Computed values

We ran DFT (PBEsol) on SrGa2 (Imma) and found that its average volume per atom is 22.7 Å3/atom.
We ran HSE06+D3 on rhombohedral MgSO₃ (R3̄) and found that its average volume per atom is 12.0 Å3/atom.